Simulation summary

Cd4Hg3ZnS8 in Pm | PBE0 | calculated widest gap near the Fermi level 2.008 eV | calculated gap between filled and empty levels 2.008 eV